First-principles data

crystal  symmetry  method  bulk modulus [GPa]
Sr5Au4Ge  P4/mmm  PBEsol  44
monoclinic InAu₈  C2/m, #12  PET-MAD-S 1.6 (machine-learned potential)  111
trigonal AlSiS₃  P3̄1m, #162  SevenNet-l3i5 (machine-learned potential)  61
monoclinic Ag₃CsTe₂  C2/m, #12  HSE06  9